{"formula": "a-InGaZnO₄ (cooling rate 270 K/ps)", "case": "O atom (bonded to 1 In, 2 Ga and 1 Zn; to 1 In, 1 Ga and 1 Zn without the defect; 3.25 Å from the defect) at interstitial H (charge -1; as a hydroxyl; nearest metals Ga at 2.5 Å, In at 2.7 Å, Zn at 3.0 Å, In at 3.4 Å and In at 3.5 Å)", "xc": "r²SCAN", "remark": "such values missed their lab check; a learned potential made the glass; it may ionize in a larger cell; metals trap two of the electrons, and in HSE06 such forms are almost never as stable as charge +1", "¹⁷O NMR quadrupolar coupling parameter C_Q [MHz]": 4.56, "quadrupole asymmetry parameter η": 0.80}